DFT-HSE06 predicts that Ag2InBSe4 (space group I-4) has a calculated band gap of 1.52 eV.

r2SCANh predicts that W2As2O9 (space group Cmce) has a calculated band gap of 3.01 eV.

DFT-HSE06 gives Cu2MgSnSe4 (space group I-42m) a calculated band gap of 0.96 eV.

r2SCAN+rVV10 gives SmMnSi (space group P4/nmm) (remark: 4f levels left out) a calculated band gap of 0.00 eV.

DFT-r2SCAN gives AgSbTe (space group Pnma) (remark: without spin-orbit coupling) a calculated band gap of 0.00 eV.

DFT-HSE06 predicts that SrSnI4 (space group C2/m) has a calculated band gap of 2.95 eV.

DFT-HSE06 gives ordered CdTe0.5Se0.5 (space group R3m) a calculated band gap of 1.03 eV.

DFT-r2SCAN gives Ti6SnSb (space group Pm-3) a calculated band gap of 0.00 eV.

DFT-HSE06 gives SrAl4O7 (space group C2/c) a calculated band gap of 5.59 eV. In experiments on SrAl4O7 (C2/c), the optical gap is 5.11 eV (powder, doped with 15% Dy3+, combustion synthesis, UV absorption).

r2SCAN+rVV10 predicts that rhombohedral GeSe has a calculated band gap of 0.49 eV. When GeSe (orthorhombic) is measured, the band gap is 1.2 eV (approximate value).

DFT-HSE06 predicts that CuTiPS5 (space group P-1) has a calculated band gap of 1.43 eV.

DD-RSH-CAM with spin-orbit coupling gives Cu2ZnSiTe3S (space group P1) a calculated band gap of 1.57 eV.